DFT (PBE) gives Ti3Co [Pm-3n, cubic] a computed bandgap energy of 0.00 eV. Experiment gives Ti3Co (phase not stated) a band gap of 0 eV (a metal, no gap).
r2SCAN meta-GGA predicts that Lu4Sc2Ru2Al [Immm] has a mean atomic volume of 22.4 Å³ per atom.
r2SCAN+D4 predicts that Ge2SbTe2 [R-3m] has a total magnetic moment per atom of 0.00 μB per atom.
r2SCAN meta-GGA gives FeAu(CO3)2 [P-1, triclinic] a mass per unit volume of 5.26 g/cc and a cohesive energy E_c of 5.19 eV per atom.
r2SCAN+U predicts that FeGa3O6 [Cm, monoclinic] has a total magnetic moment per atom of 0.00 μB per atom.
DFT (PBE) predicts that GaSeCl [Pnnm, orthorhombic] has a total magnetic moment per atom of 0.00 μB per atom.
r2SCAN meta-GGA gives TaCuSi [Pnma, orthorhombic] (treated as non-magnetic) a mean atomic volume of 13.8 Å³ per atom.
HSE06 hybrid DFT gives K2CoF6 [Fm-3m, cubic] a heat of formation of -2.43 eV per atom.
r2SCAN meta-GGA gives MnFe2S4 [R3m, rhombohedral] a mean atomic volume of 18.0 Å³ per atom.
DFT (PBE) gives Pr2BeSiB6 [Amm2] a mean atomic volume of 12.8 Å³ per atom.
the Bethe-Salpeter equation (on r2SCAN's bands) predicts that PbLuAgF6 [P-6, hexagonal] has a lowest singlet exciton binding energy from the Bethe–Salpeter equation of 2.364 eV, an energy of the first bright exciton relative to the lowest singlet exciton of 1726 meV, a splitting between the lowest singlet and the first non-dark singlet of 0.000 meV, a total oscillator strength density of the lowest-lying bright exciton of 1.23 per nm³, a lowest bright exciton oscillator strength for optimally polarised light of 1.8 per nm³ and a singlet–triplet energy gap ΔE_ST of 605.3 meV.
r2SCAN+rVV10 gives Hg3AsO4 [P21/c] a mass per unit volume of 9.18 g/cc, an energy above the convex hull of competing phases of -16 meV atom⁻¹ and a cohesive energy E_c of 2.94 eV per atom.
r2SCAN meta-GGA predicts that Zr3C2 [Fddd, orthorhombic] has a mass per unit volume of 6.28 g/cc, a cohesive energy E_c of 7.35 eV per atom and a D(E_F) of 0.29 per eV per atom.
r2SCAN+rVV10 gives Cs2AgHgCl6 [I4/mmm, tetragonal] a heat of formation of -1.45 eV per atom.
r2SCAN+U+rVV10 predicts that Cs3FeCl4F2 [P4/mmm] has a mean atomic volume of 26.7 Å³ per atom.
r2SCAN+rVV10 predicts that Cs2MgI2Br2 [Pnma, orthorhombic] has a mass per unit volume of 3.95 g/cc, an energy above the convex hull of competing phases of 28 meV atom⁻¹ and a cohesive energy E_c of 3.07 eV per atom.
DFT (PBE) predicts that KB2F7 [C2] has a heat of formation of -2.93 eV per atom.
r2SCAN+rVV10 gives Tl2VOF5 [Imm2, orthorhombic] a mean atomic volume of 20.8 Å³ per atom.
r2SCAN meta-GGA predicts that YScPt2 [P4/mmm] has a heat of formation of -1.28 eV per atom.
r2SCAN+U gives RbNiO2 [C2/m] a mean atomic volume of 12.9 Å³ per atom.
DFT (PBE) predicts that VMnSi [P4/nmm] has a mean atomic volume of 12.8 Å³ per atom.
r2SCAN meta-GGA gives KRh6Sn4 [P-6m2, hexagonal] a heat of formation of -0.33 eV per atom.
HSE06 hybrid DFT predicts that Ag3Cl2 [F-43m] has a computed minimum direct band gap of 2.81 eV, a mass per unit volume of 4.91 g/cc and an energy above the convex hull of competing phases of 153 meV atom⁻¹.
r2SCAN meta-GGA predicts that PdAuSb4 [P2/m, monoclinic] has a total magnetic moment per atom of 0.00 μB per atom.